Calculated properties

- antipolar orthorhombic (Pbca) ZrO2 doped with 6.25 cat.% Y, charge-compensated by oxygen vacancies on 1.56% of the O sites, epitaxial constraint: polar phase (001), biaxial strain -1%, orientation of lowest energy for this phase, 1 SQS, Zr30Y2O63: r²SCAN+rVV10 Y effective coordination number 6.4, mean Y bond length 2.252 Å, Zr effective coordination number 6.7, mean Zr bond length 2.142 Å, O effective coordination number 3.4, mean O bond length 2.144 Å